DFT results

An O atom (in a molecule with no bond to the surface; bonded to H and O; donating an H bond to O; one of 2 alike) of intact adsorbed H2O2 on SiO2(101) (α-cristobalite, OSiMe3: 2.4 nm⁻², OH: 2.4 nm⁻²) (surface coverage 0.61 nm⁻²) was studied in PBEsol ΔSCF on r2SCAN+rVV10 geometries (remark: not checked against measurements; one of several forms of this termination; at best metastable, as a reacted form is lower; less sure, as electrons probably drifted into a level that the hole pulls down), where its O 1s core-electron binding energy shift (ΔCEBE) from the O with bonded neighbours H and O in H2O2 vapour equals -2.56 eV. Within LAK ΔSCF on r2SCAN geometries, an O atom (of a hydroxyl; neighbours In at 2.18 Å (which has 5 O), In at 2.20 Å (6 O), Zn at 2.38 Å (5 O); H at 0.998 Å; 1.0 Å from the defect) at interstitial H (charge +1; as a hydroxyl; nearest metals Zn at 2.4 Å, Ga at 2.4 Å, In at 2.4 Å, In at 2.5 Å and Zn at 2.6 Å) in amorphous mixed oxide of indium, gallium and zinc in the atomic proportions 5:1:3 (remark: a learned potential made the glass; without the cell's charged background, about 0.2 eV higher per unit of positive charge) is found to have an O 1s core-level binding energy shift relative to the O average in the defect-free film of 1.11 eV. An O atom (bonded to 3 Ga at 1.82 to 1.98 Å; 4.4 Å from the defect's centre; 5.9 Å into the β-Ga2O3 from the interface) at an O vacancy with added 2 H (charge +4; 2.5 Å into the β-Ga2O3 from the interface) in a stack of amorphous Al2O3 on (-201) β-Ga2O3 was studied in r2SCAN ΔSCF on HSE06 geometries (remark: atoms' shifts narrowly missed their lab check; one small model of the interface; the glass has partly ordered; includes a wider rearrangement of the stack; atoms move off their sites; the passivant doesn't stay bonded at the defect), where its ΔBE (O 1s, same atom, with defect minus without) equals 0.72 eV. Within PBEsol ΔSCF on r2SCAN geometries, a pair made of zirconium-site strontium and an oxygen-site vacancy in m-zirconia (charge -2, on the O site with 3 Zr at 2.05 to 2.16 Å, atom: O with 2 Zr at 1.96 to 2.06 Å and 1 Sr at 2.30 Å, 2.3 Å from the defect) (remark: such values missed their lab check) is found to have an O 1s XPS chemical shift vs. the equivalent site in the defect-free crystal of -0.86 eV and an O 1s binding energy minus its site-averaged value in the defect-free lattice of -1.08 eV. An O atom (neighbours Zn at 1.95 Å (which has 3 O), In at 2.08 Å (5 O), In at 2.11 Å (6 O), In at 2.34 Å (6 O); 2.98 Å from the defect) at interstitial H (charge -1; as H on metal; nearest metals Zn at 1.7 Å, In at 2.2 Å, In at 2.4 Å, Zn at 3.1 Å and In at 3.1 Å) in amorphous indium-zinc oxide (5:1 In:Zn) was studied in LAK ΔSCF on r2SCAN geometries (remark: not checked against measurements; a learned potential made the glass; usually not the lowest form at this charge; includes a lasting rearrangement of the glass; without the cell's charged background, about 0.2 eV higher per unit of positive charge), where its O 1s core-level binding energy shift relative to the O average in the defect-free film equals 0.40 eV. Within HSE06 ΔSCF on r2SCAN geometries, an O atom (of a hydroxyl; neighbours Zn at 1.99 Å (which has 4 O), Zn at 2.03 Å (4 O), Zn at 2.31 Å (5 O); H at 0.966 Å; 0.97 Å from the defect) at an O vacancy holding two H (charge +2; as one H on metal and a hydroxyl; the missing O was bonded to 4 Zn; nearest metals Zn at 1.9 Å, Zn at 1.9 Å, Zn at 2.3 Å, Zn at 2.9 Å and Zn at 3.1 Å) in amorphous Ga-Zn oxide (Ga:Zn = 1:5) (remark: a learned potential made the glass; without the cell's charged background, about 0.2 eV higher per unit of positive charge) is found to have an O 1s core-level binding energy shift relative to the O average in the defect-free film of 1.40 eV. Hf on La's site next to a vacancy of O in hexagonal La2O3 (P-3m1) (charge +3, on the O site with 4 La at 2.37 to 2.45 Å, atom: O with 1 Hf at 2.15 Å and 4 La at 2.64 to 2.83 Å, 2.2 Å from the defect) was studied in PBEsol ΔSCF on r2SCAN geometries (remark: such values missed their lab check), where its O 1s XPS chemical shift vs. the equivalent site in the defect-free crystal equals 0.64 eV and its O 1s binding energy minus its site-averaged value in the defect-free lattice equals 0.38 eV. An O atom (neighbours Ga at 1.85 Å (which has 4 O), Ga at 1.91 Å (4 O), Ga at 2.05 Å (4 O); 2.38 Å from the defect) at an O vacancy holding two H (charge 0; as two H on metals; the missing O was bonded to 3 Ga and 1 Zn; nearest metals Ga at 1.7 Å, Ga at 2.0 Å, Ga at 2.4 Å, Zn at 2.7 Å and Ga at 3.5 Å) in amorphous mixed oxide of indium, gallium and zinc in the atomic proportions 1:4:1 was studied in HSE06 ΔSCF on r2SCAN geometries (remark: not checked against measurements; a learned potential made the glass), where its O 1s core-level binding energy shift relative to the O average in the defect-free film equals 0.58 eV. Within r2SCAN ΔSCF, a pair made of oxygen-site fluorine and a titanium-site vacancy in tetragonal strontium titanate (charge -3, on the O site with 2 Ti at 1.96 Å and 4 Sr at 2.67 to 2.85 Å, atom: O with 1 Ti at 1.78 Å and 4 Sr at 2.51 to 2.78 Å, 2.1 Å from the defect) (remark: such values missed their lab check) is found to have an O 1s XPS chemical shift vs. the equivalent site in the defect-free crystal of -0.52 eV, an O 1s binding energy minus its site-averaged value in the defect-free lattice of -0.52 eV, an O 1s initial-state CLS vs. the equivalent site in defect-free bulk of -0.56 eV and a core-hole screening component of the oxygen 1s XPS chemical shift vs. the same crystallographic site in the defect-free crystal of 0.04 eV. Within LAK ΔSCF on r2SCAN geometries, an O atom (of a hydroxyl; neighbours Ga at 1.89 Å (which has 4 O), Ga at 1.89 Å (3 O); H at 0.973 Å; 0.97 Å from the defect) at an O vacancy holding two H (charge +2; as one H on metal and a hydroxyl; the missing O was bonded to 3 Ga; nearest metals Ga at 1.8 Å, Ga at 2.0 Å, Ga at 2.2 Å, Ga at 3.1 Å and Zn at 3.6 Å) in amorphous gallium-zinc oxide (5:1 Ga:Zn) (remark: a learned potential made the glass; without the cell's charged background, about 0.2 eV higher per unit of positive charge) is found to have an O 1s core-level binding energy shift relative to the O average in the defect-free film of 2.23 eV. Germanium-site gold in tetragonal germanium dioxide (charge +1, atom: O with 2 Ge at 1.88 to 1.93 Å and 1 Au at 1.97 Å, 2.0 Å from the defect) was studied in r2SCAN ΔSCF (remark: such values missed their lab check), where its O 1s core-level binding energy shift from the defect-free crystal equals 0.54 eV, its initial-state O 1s binding-energy shift with respect to the pristine crystal equals 1.08 eV and its final-state contribution to the O 1s core-level shift relative to the perfect crystal equals -0.54 eV. An O atom (of a hydroxyl; neighbours In at 2.17 Å (which has 6 O), In at 2.18 Å (6 O), Zn at 2.19 Å (4 O); H at 0.970 Å; 0.97 Å from the defect) at an O vacancy holding two H (charge +2; as one H on metal and a hydroxyl; the missing O was bonded to 1 In and 3 Zn; nearest metals Zn at 1.7 Å, In at 1.9 Å, Zn at 2.2 Å, Zn at 2.7 Å and In at 3.3 Å) in amorphous indium-zinc oxide (1:2 In:Zn) was studied in LAK ΔSCF on r2SCAN geometries (remark: a learned potential made the glass; without the cell's charged background, about 0.2 eV higher per unit of positive charge), where its O 1s core-level binding energy shift relative to the O average in the defect-free film equals 2.12 eV. An O atom (bonded to 1 Si at 1.61 Å and 2 Hf at 2.15 to 2.32 Å; 3.3 Å from the defect's centre; 0.4 Å into the amorphous HfO2 from the SiO2/HfO2 interface nearest the channel's lower face) at Si on Hf's site (charge 0; 1.9 Å into the amorphous HfO2 from the SiO2/HfO2 interface nearest the channel's lower face) in a stack of HfO2 on Si(001) with an interfacial SiO2 layer was studied in r2SCAN ΔSCF on HSE06 geometries (remark: atoms' shifts narrowly missed their lab check; one small model of the interface; includes a wider rearrangement of the stack), where its ΔBE (O 1s, same atom, with defect minus without) equals -0.80 eV. Within HSE06 ΔSCF on r2SCAN geometries, an O atom (neighbours Ga at 1.83 Å (which has 4 O), Zn at 1.95 Å (4 O), Zn at 1.98 Å (4 O); 2.85 Å from the defect) at an O vacancy with one H 3.9 Å away (charge -1; as H on metal; the missing O was bonded to 1 In, 2 Ga and 1 Zn; the metals nearest to the vacant site are Zn at 1.5 Å, Ga at 1.8 Å, Ga at 2.1 Å, Zn at 2.6 Å and In at 3.6 Å) in amorphous mixed oxide of indium, gallium and zinc in the atomic proportions 2:3:1 (remark: not checked against measurements; a learned potential made the glass; metals trap two of the electrons, and in HSE06 such forms are almost never as stable as charge +1; without the cell's charged background, about 0.2 eV higher per unit of positive charge) is found to have an O 1s core-level binding energy shift relative to the O average in the defect-free film of -0.46 eV. An O atom (bonded to 1 S at 1.67 Å and 2 Al at 1.93 to 1.99 Å; bonded to the added S; 0.1 Å into the amorphous InGa3Zn2O8 from the interface) at an O vacancy with added S (charge +2; 1.4 Å into the amorphous InGa3Zn2O8 from the interface) in a stack of a-Al2O3 on a-InGa3Zn2O8 was studied in r2SCAN ΔSCF on HSE06 geometries (remark: atoms' shifts narrowly missed their lab check; one small model of the interface; includes a wider rearrangement of the stack; an unsure alignment; atoms move off their sites), where its core-level shift (CLS) of O 1s from its mean binding energy inside the pristine (defect-free) amorphous InGa3Zn2O8 equals 2.03 eV. Within LAK ΔSCF on r2SCAN geometries, the O atom (of those within 4 Å) whose 1s level changes most at an O vacancy (charge 0) in amorphous indium-zinc oxide (1:3 In:Zn) (remark: not checked against measurements; a learned potential made the glass; most sites may ionize in a larger cell; some sites aren't minima in HSE06; some sites include a lasting rearrangement of the glass) is found to have a site-averaged O 1s CLS (27 sites, site BE minus mean O BE in the defect-free film) of -0.05 eV, a lowest O 1s core-level shift among 27 sites, relative to the mean O 1s binding energy of the defect-free film of -0.85 eV, a highest O 1s core-level shift among 27 sites, relative to the mean O 1s binding energy of the defect-free film of 0.83 eV, a 1σ of the O 1s CLS (N = 27 sites) of 0.34 eV, a ΔBE(O 1s) vs. the defect-free film's O mean, avg. of the 3 sites bonded to 2 In + 2 Zn of -0.22 eV and a ΔBE(O 1s) vs. the defect-free film's O mean, avg. of the 4 sites bonded to 3 In + 1 Zn of -0.30 eV. An O atom (neighbours Zn at 2.02 Å (which has 4 O), In at 2.08 Å (5 O), In at 2.09 Å (6 O); 2.38 Å from the defect) at interstitial H (charge -1; as H on metal; nearest metals In at 1.8 Å, Zn at 2.0 Å, In at 2.6 Å, Ga at 3.0 Å and Ga at 3.2 Å) in amorphous In-Ga-Zn oxide (In:Ga:Zn = 4:1:1) was studied in HSE06 ΔSCF on r2SCAN geometries (remark: not checked against measurements; a learned potential made the glass; usually not the lowest form at this charge; without the cell's charged background, about 0.2 eV higher per unit of positive charge), where its O 1s core-level binding energy shift relative to the O average in the defect-free film equals -0.78 eV. Within LAK ΔSCF on r2SCAN geometries, an O atom (neighbours Ga at 1.88 Å (which has 5 O), In at 2.06 Å (5 O), In at 2.29 Å (6 O), In at 2.39 Å (6 O); 2.56 Å from the defect) at interstitial H (charge -1; as H on metal; nearest metals In at 1.7 Å, Ga at 2.6 Å, In at 2.8 Å, In at 3.0 Å and In at 3.4 Å) in amorphous indium-gallium oxide (2:1 In:Ga) (remark: not checked against measurements; a learned potential made the glass; usually not the lowest form at this charge; includes a lasting rearrangement of the glass; without the cell's charged background, about 0.2 eV higher per unit of positive charge) is found to have an O 1s core-level binding energy shift relative to the O average in the defect-free film of -0.04 eV. An O atom (in CO; bonded to C, and to 2 W of the surface) of reacted COS (split into CO (on W) and S (on W)) on W(110) (clean surface) (surface coverage 0.88 nm⁻²) was studied in r2SCAN ΔSCF on r2SCAN+rVV10 geometries (remark: not checked against measurements; other products may be lower), where its ΔBE(O 1s) vs. O bonded to C in COS(g) (adsorbate-free surface work function Φ added) equals -3.81 eV, its O 1s BE shift, initial-state part (adsorbate-free surface WF added, reference: O bonded to C in gas-phase COS) equals 0.29 eV and its O 1s BE shift due to final-state effects, referenced to O bound to C in COS vapor (WF of the adsorbate-free surface added to the BE) equals -4.10 eV. Titanium-site vanadium in rutile (titanium dioxide) (charge +1, atom: O with 1 V at 1.76 Å and 2 Ti at 2.08 to 2.13 Å, 1.8 Å from the defect) was studied in HSE06 ΔSCF on r2SCAN geometries (remark: such values missed their lab check), where its O 1s core-level binding energy shift from the defect-free crystal equals 0.41 eV. An O atom (neighbours In at 2.08 Å (which has 6 O), In at 2.10 Å (5 O), In at 2.23 Å (3 O); 2.43 Å from the defect) at an O vacancy with one H 3.1 Å away (charge -1; as H on metal; the missing O was bonded to 3 In; the metals nearest to the vacant site are In at 1.5 Å, In at 2.1 Å, In at 2.4 Å, Zn at 2.4 Å and In at 3.6 Å) in amorphous In-Zn oxide (In:Zn = 2:1) was studied in HSE06 ΔSCF on r2SCAN geometries (remark: not checked against measurements; a learned potential made the glass; it may ionize in a larger cell; metals trap two of the electrons, and in HSE06 such forms are almost never as stable as charge +1; includes a lasting rearrangement of the glass; without the cell's charged background, about 0.2 eV higher per unit of positive charge), where its O 1s core-level binding energy shift relative to the O average in the defect-free film equals -0.68 eV. Within r2SCAN ΔSCF on HSE06 geometries, an O atom (bonded to 2 Si at 1.61 to 1.62 Å with an angle of 152°; 3.0 Å from the defect's centre; 2.4 Å into the amorphous SiO2 from the Si0.75Ge0.25/SiO2 interface at the channel's upper face) at a Si dangling bond (backed by one Ge, one O and one Si) with added S (charge -1; 0.2 Å into the Si0.75Ge0.25 from the Si0.75Ge0.25/SiO2 interface at the channel's upper face) in a stack of HfO2/SiO2 on (001) Si0.75Ge0.25 coherently strained to silicon (remark: atoms' shifts narrowly missed their lab check; one small model of the interface; the alloy is an ordered stand-in) is found to have an O 1s XPS chemical shift from the mean line inside the amorphous SiO2 on the top face of the channel in the defect-free stack of -0.55 eV. An O atom (in C4H11O3Si; bonded to H and Si) of the adsorbed product of the step O-Si(OEt)3* + H2O → O-Si(OH)(OEt)2* + EtOH (earlier: Si(OEt)4 binds at O-H and loses OEt as EtOH) on surface-hydroxylated m-HfO2(-111) (2.3 OH_t and 2.3 OH_br per nm²) (surface coverage 0.76 nm⁻²) was studied in r2SCAN ΔSCF on r2SCAN+rVV10 geometries (remark: not checked against measurements; the product may have lower forms), where its ΔBE(O 1s) vs. gas-phase H2O (reference O bonded to 2 H) equals -2.96 eV, its initial-state contribution to the O 1s core-level shift relative to O bonded to 2 H in gas-phase H2O equals -0.62 eV and its final-state component ΔE_final of the O 1s shift from O bonded to 2 H in H2O gas equals -2.34 eV. The O atom (of those within 4 Å) whose 1s level changes most at an O vacancy (charge 0) in amorphous gallium-zinc oxide (2:1 Ga:Zn) was studied in LAK ΔSCF on r2SCAN geometries (remark: not checked against measurements; a learned potential made the glass; some sites include a lasting rearrangement of the glass), where its site-averaged O 1s CLS (32 sites, site BE minus mean O BE in the defect-free film) equals -0.15 eV, its lowest O 1s core-level shift among 32 sites, relative to the mean O 1s binding energy of the defect-free film equals -1.37 eV, its highest O 1s core-level shift among 32 sites, relative to the mean O 1s binding energy of the defect-free film equals 0.86 eV, its 1σ of the O 1s CLS (N = 32 sites) equals 0.54 eV, its ΔBE(O 1s) vs. the defect-free film's O mean, avg. of the 11 sites bonded to 2 Ga + 1 Zn equals -0.29 eV and its O 1s BE shift vs. the defect-free film's O mean (average of the 13 sites with 3 Ga as bonded neighbors) equals 0.05 eV. A pair made of hafnium-site lanthanum and an oxygen-site vacancy in zircon-type hafnium silicate (charge +1, atom: O with 2 Si at 1.66 to 1.75 Å and 1 Hf at 2.30 Å, 4.2 Å from the defect) was studied in HSE06 ΔSCF on r2SCAN geometries (remark: such values missed their lab check), where its O 1s core-level binding energy shift from the defect-free crystal equals 1.63 eV. Within r2SCAN ΔSCF on HSE06 geometries, an O atom (bonded to 2 Si at 1.64 to 1.65 Å with an angle of 157°; 3.5 Å from the defect's centre; 1.8 Å into the amorphous SiO2 from the interface) at a Ge dangling bond (backed by two Ge and one Si) (charge 0; spin moment 1 μB; 0.5 Å into the Si0.25Ge0.75 from the interface) in a stack of SiO2 on relaxed Si0.25Ge0.75(001) (remark: atoms' shifts narrowly missed their lab check; one small model of the interface; the alloy is an ordered stand-in; the mean of any spin-split line) is found to have a core-level shift (CLS) of O 1s from its mean binding energy inside the pristine (defect-free) amorphous SiO2 of -0.52 eV. An O atom (in HO2; bonded to O, and to Ga of the surface) of reacted H2O2 (split into HO2 (on Ga) and H (on N)) on pristine GaN (10-10) facet (surface coverage 1.01 nm⁻²) was studied in PBEsol ΔSCF on r2SCAN+rVV10 geometries (remark: not checked against measurements; other products may be lower; less sure, as electrons probably drifted into a level that the hole pulls down), where its O 1s core-electron binding energy shift (ΔCEBE) from the O with bonded neighbours H and O in H2O2 vapour equals -4.15 eV. Within HSE06 ΔSCF, an O atom (bonded to 2 Si at 1.61 to 1.63 Å with an angle of 142°; 3.0 Å from the defect's centre; 1.3 Å into the amorphous SiO2 from the interface) at a Si dangling bond (backed by three O) (charge 0; spin moment 1 μB; 1.2 Å into the amorphous SiO2 from the interface) in a stack of SiO2 on Si(111) (model 2) (remark: atoms' shifts narrowly missed their lab check; one small model of the interface; the mean of any spin-split line) is found to have a core-level shift (CLS) of O 1s from its mean binding energy inside the pristine (defect-free) amorphous SiO2 of -0.73 eV. An O atom (neighbours In at 2.12 Å (which has 5 O), In at 2.16 Å (5 O), In at 2.20 Å (6 O), In at 2.24 Å (5 O); 2.73 Å from the defect) at an O vacancy holding one H (charge -1; as H on metal; the missing O was bonded to 4 In; nearest metals In at 2.1 Å, In at 2.1 Å, In at 2.5 Å, In at 2.6 Å and In at 2.8 Å) in amorphous In-Ga-Zn oxide (In:Ga:Zn = 3:1:1) was studied in r2SCAN ΔSCF (remark: not checked against measurements; a learned potential made the glass; it may ionize in a larger cell; metals trap two of the electrons, and in HSE06 such forms are almost never as stable as charge +1; without the cell's charged background, about 0.2 eV higher per unit of positive charge), where its O 1s core-level binding energy shift relative to the O average in the defect-free film equals -0.57 eV. Within r2SCAN ΔSCF, Hf on Ga's site next to interstitial H in β-Ga2O3 (C2/m) (charge 0, on the Ga site with 6 O at 1.94 to 2.07 Å, atom: O with 3 Ga at 1.87 to 1.88 Å, 2.3 Å from the defect) (remark: such values missed their lab check) is found to have an O 1s XPS chemical shift vs. the equivalent site in the defect-free crystal of -0.47 eV, an O 1s binding energy minus its site-averaged value in the defect-free lattice of -0.35 eV, an O 1s initial-state CLS vs. the equivalent site in defect-free bulk of -0.32 eV and a core-hole screening component of the oxygen 1s XPS chemical shift vs. the same crystallographic site in the defect-free crystal of -0.15 eV. An O atom (bonded to 2 Si at 1.59 to 1.72 Å with an angle of 149°; 2.3 Å from the defect's centre; 1.4 Å into the amorphous SiO2 from the Si/SiO2 interface at the channel's lower face) at interstitial H (charge -1; 2.5 Å into the amorphous SiO2 from the SiO2/Hf0.5Zr0.5O2 interface nearest the channel's lower face) in a stack of Hf0.5Zr0.5O2 on Si(001) with an interfacial SiO2 layer was studied in PBEsol ΔSCF on HSE06 geometries (remark: atoms' shifts narrowly missed their lab check; one small model of the interface; atoms move off their sites), where its O 1s XPS chemical shift from the mean line inside the amorphous SiO2 on the top face of the channel in the defect-free stack equals -1.27 eV, its initial-state component of the O 1s BE shift with respect to the mean line in the undefected amorphous SiO2 on the channel's upper face equals -0.49 eV and its screening contribution to the O 1s CLS vs. the mean line in defect-free amorphous SiO2 on the upper face of the channel equals -0.78 eV. Within HSE06 ΔSCF on r2SCAN geometries, an O atom (neighbours Ga at 1.84 Å (which has 4 O), Zn at 2.04 Å (5 O), In at 2.15 Å (5 O), In at 2.50 Å (5 O); 2.38 Å from the defect) at an O vacancy with one H 4.3 Å away (charge +1; as H on metal; the missing O was bonded to 3 Ga and 1 Zn; the metals nearest to the vacant site are Ga at 2.1 Å, Zn at 2.2 Å, Ga at 2.4 Å, Ga at 2.5 Å and Ga at 3.1 Å) in a-InGaZnO4 at a low density of 5.53 g/cm³ (remark: not checked against measurements; a learned potential made the glass; the structure isn't a minimum in HSE06; without the cell's charged background, about 0.2 eV higher per unit of positive charge) is found to have an O 1s core-level binding energy shift relative to the O average in the defect-free film of 0.37 eV.